First-principles data

The recoil ejection of O(CH3) from the surface of α-cristobalite SiO2(101) with 4.9 OCH3 per nm² (COM kick to O(CH3) along the outward normal, E_recoil = 7.224 eV, 1 O-Si bond to slab, group's O at depth 1.83 Å from topmost atom, A_cell = 1.63 nm², T = 0 K, one run) was studied in r²SCAN molecular dynamics, where its Δz(O(CH3), t = 7.94 fs) equals 0.500 Å, its Δz(O(CH3), t = 18.71 fs) equals 1.05 Å, its Δz(O(CH3), t = 32.19 fs) equals 1.52 Å, its Δz(O(CH3), t = 54.69 fs) equals 2.01 Å, its Δz(O(CH3), t = 89.19 fs) equals 2.52 Å and its Δz(O(CH3), t = 132.69 fs) equals 3.02 Å.